First-principles data

Within ωB97M-V/SMD//B3LYP-D4, the aqueous cleavage of the In-O bond of In(OH)2(H2O)-OZn(OH)(H2O)2 (a cluster model of an oxide of In, Ga, Zn or Sn, such as IGZO or ITO) by HF (1 M etchant, 3 more waters treated explicitly, bond from the metal to the incoming group forms first) (remark: this method missed its lab check; the metal has fewer neighbors than in many solids, so may react far more easily than its film; the metal may hold too few waters; ωB97M-V's barriers on metals are below measured ones; forms with a further bridge, which can be much lower, were left out) is found to have a Gibbs free energy barrier at 25 °C (largest rise from the reactants or any preceding minimum) of 42.2 kJ mol⁻¹ and a log₁₀(k_TST/s⁻¹) per bond (25 °C, [etchant] = 1 M) of 5.4.